First-principles data

Within HSE06, the Cl_O defect in a-In-Ga-Zn-O with a cation ratio of In:Ga:Zn = 1:1:2 (at an O site originally bonded to In at 2.04 Å, Zn at 2.07 Å, Zn at 2.10 Å, In at 2.17 Å, Fermi level at the conduction band minimum, against ½Cl2 and ½O2) (remark: a learned potential made the glass; not checked against measurements; one site in one model; includes a lasting rearrangement of the glass) is found to have an E^f (q = +1) of 0.82 eV and an E^f (q = -1) of 1.62 eV.

Within HSE06 on r²SCAN geometries, a Zn atom (neighbours O at 1.94, 2.01 and 2.14 Å; nearest metal Ga at 2.87 Å; 2.02 Å from the defect) with the most spin in its sphere at an O vacancy (charge +1; the missing O was bonded to 2 In and 2 Zn; nearest metals Zn at 2.0 Å, Zn at 2.0 Å, In at 2.5 Å, In at 2.7 Å and Zn at 2.8 Å) in amorphous 5:1:3 indium-gallium-zinc oxide (remark: a learned potential made the glass; it may ionize in a larger cell; this form is never the stable one in HSE06) is found to have a s-like net spin within the atom's PAW radius of 0.082 electrons, a spin-up minus spin-down p occupancy of the atom's PAW sphere of 0.049 electrons and an atomic d spin population ρd within the PAW radius of 0.000 electrons.